Compound	Case	Method	Remark	Result
amorphous ZnSnO3	reaction Sn-O + H2O → Sn-OH + H-O of one molecule with one Sn-O bond, at one 2.02 Å bond picked for a low transition state, with the attacked Sn bonded to 5 O, and the leaving O to 1 Zn and 2 Sn at angles of 117° and 141° to the bond	rev-vdW-DF2 on r²SCAN+rVV10 geometries	the same calculation in r2SCAN+rVV10 missed its lab check on reaction energies; a learned potential made the glass; other bonds change too; the search is unsure in glasses with a metal; the energy may include a settling of the glass	reaction energy (from the free gas and the empty glass, negative if favourable) 0.28 eV
Br transfer from adsorbed SiBr$_{3}$Cl to the Mo/Si-terminated tetragonal MoSi$_{2}$(110) surface to give SiBr$_{2}$Cl* and Br*	-	rev-vdW-DF2	not checked against measurements	reaction energy (each species adsorbed separately) -0.58 eV
reaction ScCp3* → ScCp2* + (Cp)* on Sc/Si-terminated ScSi(010) (axes c < a < b)	-	optB88-vdW//rev-vdW-DF2	this method puts whole depositions too far uphill; an adsorbate's ring lies on the surface, and has nearly left its metal	reaction energy (each species adsorbed separately) -1.05 eV
amorphous AlN	reaction Al-N + CH3OH → Al-OCH3 + H-N of one molecule with one Al-N bond, at one 1.86 Å bond picked for a low transition state, with the attacked Al bonded to 4 N, and the leaving N to 4 Al at angles of 86°, 107° and 162° to the bond	r²SCAN+rVV10	this method missed its lab check on reaction energies; a learned potential made the glass; other bonds change too; the search is unsure in glasses with a metal; the molecule falls apart with no barrier; the attacked bond doesn't fully break	reaction energy (from the free gas and the empty glass, negative if favourable) 1.71 eV
the reaction acac* + N2H4* → Hacac* + NH2NH* on Ir(100)	Hacac: acetylacetone (enol), acac: acetylacetonate	optB88-vdW//rev-vdW-DF2	not checked against measurements	reaction energy (each species adsorbed separately) -0.24 eV
amorphous carbon hydrogenated to 36 at.% H (model composition C$_{96}$H$_{54}$)	reaction C=C + NH3 → C(NH2)-CH of one molecule with one C=C bond, minimum from a search over such bonds	r²SCAN+rVV10	this method missed its lab check on reaction energies; the glass is a bond-switching model	reaction energy (from the free gas and the empty glass, negative if favourable) -1.06 eV
surface reaction CF$_{2}$C(OH)CHC(CF$_{3}$)OH* → CF$_{3}$C(O)CHC(CF$_{2}$)OH* + H* over η2-CuAl(001) (Al/Cu termination, b < c < a setting)	-	rev-vdW-DF2	not checked against measurements	reaction energy (each species adsorbed separately) -0.63 eV
Si(111):H (1 H per top Si)	etch step (*Si)SiBr3 + H(g) → *Si• + SiHBr3(g) (H• breaking the last Si-Si back bond), computational cell spanning 1.15 nm² in the surface plane	rev-vdW-DF2//r²SCAN+rVV10	not checked against measurements	reaction energy (from the separated reactants to the separated products) -0.79 eV; reaction energy (from the separated reactants to the adsorbed products, before desorption) -1.16 eV; desorption energy of the gaseous product 0.37 eV